DFT results

| Crystal | Case | Theory | Remark | Result |
|---|---|---|---|---|
| methylated amorphous SiO2 (a model of SiOCH), with 2.8 Si-CH3 and 1.4 OH per nm², carrying the product of O-H* + MoCp2H2 → O-MoH2(C5H5)* + CpH | reaction MoH2(C5H5)* + H2 → MoH3* + CpH, simulation cell cross-section 1.45 nm² | r2SCAN+rVV10 | not checked against measurements; a higher saddle may lie on the way; an unconfirmed saddle; one patch of a glass that a learned potential made; the slab may have a lower form | activation energy from the adsorbed state 0.83 eV; TS energy relative to separated reactants 0.53 eV |
| Si(100)-(2×1), with one H on each dimer atom, carrying the product of Mo(MeCp)(CO)2(NO) → Mo(MeCp)(CO)(NO)* + CO | reaction MoH(MeCp)(CO)(NO)* + H2 → MoH2(CO)(NO)* + MeCpH, simulation cell cross-section 1.18 nm² | rev-vdW-DF2//r2SCAN+rVV10 | not checked against measurements; a lower path may exist | activation energy from the adsorbed state 1.44 eV; TS energy relative to separated reactants 1.37 eV |
| chlorinated monoclinic HfO2(-111), with 2.3 terminal Cl and 6.9 bridging Cl per nm² | reaction Cl* + Hf(OtBu)4 → OtBu* + HfCl(OtBu)3 (Hf(OtBu)4 = tetrakis(tert-butoxo)hafnium), 1.31 nm² cell | HSE06-D3(BJ)//r2SCAN+rVV10 | r2SCAN+rVV10 missed its lab check on barriers; a higher saddle may lie on the way; crowded by its periodic images; includes the strain of a crowded layer | activation energy from the adsorbed state 2.45 eV; TS energy relative to separated reactants 1.25 eV |
| clean (100)-oriented TiN surface | reaction [C5H7O2]* + Ru(cymene)(chd) → [C5H7O2]Ru(cymene)* + chd (Ru(cymene)(chd) = (1,3-cyclohexadiene)(p-cymene)ruthenium) at a full inhibitor layer of acetylacetone (enol) (bound by Hacac → C5H7O2* + ½ H2; 3.4 per nm²), simulation cell cross-section 1.78 nm² | optB88-vdW//r2SCAN+rVV10 | not checked against measurements; from a constrained structure, not a true saddle; its electronic state is in doubt | activation energy from the adsorbed state 5.52 eV |
| bare Ru(0001) surface | reaction C3H8ClSi* → CH2* + C2H6ClSi* at a full inhibitor layer of chlorotrimethylsilane (bound by SiMe3Cl → SiC3H8Cl* + ½ H2; 2.5 per nm²), simulation cell cross-section 1.57 nm² | optB88-vdW//r2SCAN+rVV10 | r2SCAN+rVV10 missed its lab check on layers' densities and losses; some of the layer's molecules broke further as it was packed | energy barrier 0.06 eV |
| a-Si3N4 with 4.3 F/nm² and 4.3 NH/nm² | reaction N-H* + Hf(OtBu)4 → N-Hf(OtBu)3* + tBuOH (Hf(OtBu)4 = tetrakis(tert-butoxo)hafnium), simulation cell cross-section 1.16 nm² | rev-vdW-DF2//r2SCAN+rVV10 | r2SCAN+rVV10 missed its lab check on barriers; crowded by its periodic images; its edge-sharing tetrahedra may be unusually reactive; one patch of a glass that a learned potential made; the slab has a lower form | activation energy from the adsorbed state 0.75 eV; TS energy relative to separated reactants -0.34 eV |
| amorphous MoO3 with 4.1 OH per nm² (a model of molybdenum's native oxide), carrying the product of O-H* + MoO2(acac)2 → O-MoO2(acac)* + Hacac | reaction MoO2(acac)* + H2 → (MoO2(acac)·H2)* (with its H-H bond parted), 1.46 nm² cell | r2SCAN+rVV10 | not checked against measurements; from a constrained structure, not a true saddle; one patch of a glass that a learned potential made; the precursor's own reaction is doubtful | activation energy from the adsorbed state 1.85 eV; TS energy relative to separated reactants 1.77 eV |
| W(110) with a (2×1) overlayer of 0.5 ML O in threefold hollow sites | reaction C4H9S* → C4H9* + S* at a full inhibitor layer of butanethiol (bound by BuSH → C4H9S* + ½ H2; 5.3 per nm²), simulation cell cross-section 1.70 nm² | r2SCAN+rVV10 | this method missed its lab check on layers' densities and losses | energy barrier 0.90 eV |
| bare Cu(111) surface | reaction MoO2(acac)2 → MoO(acac)2* + O* (MoO2(acac)2 = bis(acetylacetonato)dioxomolybdenum), simulation cell cross-section 1.48 nm² | r2SCAN+rVV10 | this method missed its lab check on barriers; the path was followed in a higher electronic state | activation energy from the adsorbed state 1.47 eV; TS energy relative to separated reactants -0.72 eV |